## pre-reaction complex of the gas-phase ligand exchange RhF₆ + Si₂H₆ → RhHF₅ + SiH₃SiH₂F, multiplicity = 4
ωB97X-D3(BJ) results
entropy difference ΔS vs. free reactants (298 K, 1 bar): -105.5 J/(mol K)
Σq_Hirshfeld (atoms of reactant 1): -0.34 e
net spin population on the first reactant fragment: 2.03

## isolated system of one neutral lithium atom and one neutral lutetium atom, head-on impact, CM-frame energies, lowest electronic state obtained
scalar-relativistic Hartree-Fock results
remark: not checked against measurements
turning-point distance for a collision energy of 1000 eV: 0.3435 angstrom
turning-point distance for a collision energy of 3000 eV: 0.2166 angstrom

## reaction MoH2(EtCp)2(g) + 14 HCOOH(g) → Mo(s) + 28 CO(g) + 24 H2(g)
CCSD(T) with measured sublimation enthalpies results
Δ_rH(298 K): 20.55 eV

## α-quartz SiO2 (space group P3221), As on Si's site next to interstitial H, charge -1, spin 1/2, about C1 symmetry, nucleus: O with 1 Si at 1.58 Å and 1 As at 1.98 Å, 1.98 Å from the atom with the most spin
r2SCAN on HSE06 geometries results
remark: this charge is never the stable one
nuclear quadrupole coupling constant of ¹⁷O: 3.57 MHz
local spin population from Voronoi analysis: 0.058 electrons

## clean Ru(0001) surface, reaction CoCp(CO)2 → Co(C5H5)(CO)* + CO* (CoCp(CO)2 = dicarbonyl(cyclopentadienyl)cobalt) at a full inhibitor layer of butanethiol (bound by BuSH → C4H9S* + ½ H2; 5.7 per nm²), less one molecule per cell,, in-plane cell area 1.57 nm², pressure of the gas 10 Pa
transition-state theory on optB88-vdW//r2SCAN+rVV10 results
remark: not checked against measurements; from a constrained structure, not a true saddle; its electronic state is in doubt; the inhibitors move aside, over an unknown barrier; the top may be a constrained point on the way into the layer; with estimated vibrations
log10[k(250 °C)/s⁻¹] for the adsorbed precursor state reacting: -0.9

## clean Si(001)-(2×1) under −1.5% biaxial strain, reaction C (second layer) + Si (top layer) → C (top layer) + Si (second layer) (direct exchange between the top two layers; the two bonded atoms swap places directly, with no adatom or vacancy to help), A = 2.29 nm² per surface cell
transition-state theory on HSE06-D3(BJ)//r2SCAN+rVV10 results
remark: not checked against measurements; a bare dimer is flat rather than buckled in some state
log10 of k in 1/s for the activated step at a temperature of 400 °C: -5.0
log10 of k in 1/s for the activated step at a temperature of 600 °C: -0.8
log10 of k in 1/s for the activated step at a temperature of 800 °C: 1.8
log10 of k in 1/s for the activated step at a temperature of 1000 °C: 3.6

## the reaction Al(CH3)Cl* → Al(CH3)* + Cl* on Al/Co-terminated CoAl(110)
rev-vdW-DF2 results
remark: this method missed its lab check
forward activation barrier from the adsorbed reactant: 0.09 eV

## free-standing (011) slab of polar orthorhombic (Pca21) ZrO₂ with 8 cation layers, polar axis: c, cell area: 38 Å², adsorbed H₂O: 4 per face, H⁺ moved from positive to negative face: 1
LDA on r2SCAN+rVV10 geometries results
remark: not checked against measurements
surface energy per unit area (mean of both faces, relative to the crystal and free H2O at 0 K): -0.96 J m-2
energy with respect to the bulk monoclinic (P21/c) phase and isolated H₂O at 0 K: -242.8 meV per cation
relative energy of the parent bulk polymorph, referenced to bulk monoclinic P21/c: 40.1 meV per cation